DFT results

With PBEsol, we obtain for Pr1 Rb1 Se2 (space group R-3m) (under an applied pressure of 1.5 GPa) a mean Fermi velocity ⟨vF⟩ of 0.442 10⁵ m/s, a spin polarization P close to the Fermi level of 100 % and a maximum local spin moment of 1.927 μB.